Computed values

According to r²SCAN, trigonal ordered Ba0.5Sr0.5ZnGe (P-3m1) has a mean atomic volume of 26.0 Å^3/atom.